Computed values

| formula | symmetry | method | result |
|---|---|---|---|
| kappa-phase Hf9Mo4B | - | r²SCAN | electronic density of states at the Fermi level N(E_F) 0.57 per eV per atom |
| triclinic CuSeO3 | P-1 | r2SCAN+U | hull distance 0.0 meV/atom; theoretical density 4.67 g cm⁻³ |
| hexagonal In2SiF6 | P63mc | r²SCAN | principal component of the electric field gradient at the silicon site 0.139 ×10²¹ V/m²; electric field gradient asymmetry η at the silicon nucleus 0.00 |
| rhombohedral Ta-Cr-Fe compound Ta2CrFe3 | R-3m | r²SCAN | G 102 GPa; Young's modulus E 261 GPa; ν 0.28; theoretical density 12 g cm⁻³; bulk modulus 199 GPa; universal anisotropy 0.16 |
| orthorhombic Sr3TeO4Br2 | Amm2 | r²SCAN | calculated bandgap 3.93 eV |
| monoclinic K2Na3AuO4 (potassium sodium gold oxide) | C2/m | r²SCAN | G 16.0 GPa; Young's modulus E 43.3 GPa; ν 0.35; theoretical density 4.10 g cm⁻³; bulk modulus 48.3 GPa; universal anisotropy 3.5 |
| orthorhombic Ba2LuInSe5 (barium lutetium indium selenide) | Cmc21 | r2SCAN+rVV10 | avg. Bader charge (Ba) 1.46 e; avg. Bader charge (Lu) 1.91 e; avg. Bader charge (In) 1.10 e; avg. Bader charge (Se) -1.19 e |
| orthorhombic CaLuCuSe3 (calcium lutetium copper selenide) | Cmcm | r²SCAN | ΔE_f -1.69 eV/atom |